Calculated properties

Pb$_2$Hg$_2$STe$_3$ (P3m1) was studied in r²SCAN, where its average volume per atom equals 37.5 Å3/atom.